compound; case; functional; remark; result
amorphous InGaZnO4 with 6.9 OH per nm²; "surface Ga atom (bonded to 3 O, and to C of the adsorbate; 1.9 Å below the adsorbate-free surface's top heavy atom) beside reacted AlMe3 (split into C2H6Al (on O) and CH3 (on Ga)), coverage 0.86 per nm²"; PBEsol ΔSCF on r²SCAN+rVV10 geometries; "its lab check passed, but had no case like this; one small patch, and a learned potential made the glass; the surface is metastable, as it has a lower form; other products may be lower"; core-level Ga 2p3/2 binding-energy shift (relative to the substrate's own line) -0.05 eV
clean Ru(0001); "(tert-butylimido)tris(dimethylamido)tantalum adsorbed on a full inhibitor layer of aniline (bound by aniline → C6H6N* + ½ H2; 1.9 per nm²), 1.57 nm² cell, gas at 10 Pa"; transition-state theory on optB88-vdW//r²SCAN+rVV10; "not checked against measurements; with estimated vibrations"; log10 of the equilibrium fractional coverage by the intact molecule, ignoring reactions (250 °C) -4.6
Cl-covered Si(001)-2×1; reaction SiH3(g) + Cl* → SiH3Cl(g) (abstraction by a radical) at a surface Ge atom next to Ge, 2.36 nm² cell; r²SCAN+rVV10; "this method missed its lab check on barriers; a barrierless path may exist"; "activation barrier (from the adsorbed state) 0.00 eV; transition-state energy (relative to the separated reactants) -0.15 eV; reverse barrier (from the adsorbed products) 1.11 eV; overall barrier (largest rise from any state to a later one, desorption included) 0.25 eV"
(101) surface of α-cristobalite SiO₂ with a single-silanol density of 4.9 nm⁻²; "surface O atom (bonded to H and Si, and to Hf of the adsorbate; donating an H bond to O; level with the adsorbate-free surface's top heavy atom) beside the adsorbed product of the step O-HfCl3* + H2S → O-HfCl2(SH)* + HCl (earlier: HfCl4 binds at O-H and loses Cl as HCl), coverage 0.61 per nm²"; r²SCAN+rVV10; the product may have lower forms; "bond length O-H 0.98 Å; bond length O-Si 1.68 Å; bond length O-Hf (to the adsorbate) 2.35 Å; hydrogen-bond length from H to its acceptor (donated to O) 2.27 Å"